DFT results

bilayer of a-ZrO2 on top of a-Al2O3, O atom (bonded to 3 Al at 1.80 to 1.95 Å and 1 Zr at 2.49 Å; 2.2 Å from the defect's centre; 1.8 Å into the amorphous Al2O3 from the interface) at an O vacancy (charge 0; 3.0 Å into the amorphous Al2O3 from the interface) in a stack
functional: HSE06
remark: one small model of the interface
O IAO charge (ground state): -0.89 e

GaN(0001) with an overlayer of Al2O3, added O atom (bonded to 3 Ga at 1.92 to 1.93 Å; 1.2 Å into the GaN from the interface at the N face (000-1) of GaN) at an N dangling bond (backed by three Ga) with O in place of the N (charge 0; 1.2 Å into the GaN from the interface at the N face (000-1) of GaN) in a stack
functional: HSE06
remark: one small model of the interface; the glass has partly ordered
O IAO charge (ground state): -0.74 e